Mo (Im3̄m), interstitial N paired with F sitting off-centre in the Mo vacancy, pair at 2.76 Å in a cell of 108 lattice sites, bridged by 2 host atoms, 5 Mo in the first shell of F, 4 in that of N by PBEsol on rescaled r2SCAN geometries (remark: not checked against measurements; may include binding to the vacancy beside F; the interaction reaches far, so further shells and periodic images may matter) -> E_b (positive if bound) 0.227 eV
intermetallic RuAl (Pm3̄m), N–N interstitial–interstitial complex, CsCl prototype, 108-site supercell, pair distance 2.43 Å, 1 common host neighbour, both N coordinated by 2 Al and 2 Ru by RPBE on rescaled r2SCAN geometries (remark: not checked against measurements) -> E_b (positive if bound) -0.628 eV
Al (Fm-3m), Mn-Ti pair (Mn on Al's site and Ti on Al's site), 108-site supercell by r²SCAN (remark: this method missed its lab check on indium's pairs in Cu and Ag; may not be converged with the k-mesh) -> binding energy E_b in the most energetically favorable arrangement identified (positive values indicate attraction) 0.039 eV
Ru (P6₃/mmc), Cu on one Ru site paired with F displaced from the center of a second, vacant Ru site, 96-site cell, d_pair = 3.19 Å, site-to-site distance 2.65 Å, no host neighbors in common, CN(F–Ru) = 3 by PBEsol on rescaled r2SCAN geometries (remark: the same calculation in r2SCAN missed its lab check on indium's pairs in Cu and Ag; may include binding to the vacancy beside F) -> E_b (positive if bound) 0.261 eV
Cu (Fm3̄m), Rh_Cu + N_i defect complex, 108-atom host supercell by r²SCAN (remark: not checked against measurements) -> binding energy E_b in the most energetically favorable arrangement identified (positive values indicate attraction) 0.118 eV